Computed values

| crystal | method | remark | migration barrier of the pair of substitutional Zn and a vacancy on Al sites (along [001]) [eV] | migration barrier of the pair of substitutional Zn and a vacancy on Al sites (along [1-20]) [eV] | migration barrier of the Zn interstitial or interstitialcy (along [001]) [eV] | migration barrier of the Zn interstitial or interstitialcy (along [1-20]) [eV] |
|---|---|---|---|---|---|---|
| Zn grain-boundary diffusion in fcc Al along the Σ5 (210)[001] symmetric tilt boundary | RPBE | the same calculation in r2SCAN missed its lab check | 0.41 | 0.43 | 0.39 | 0.64 |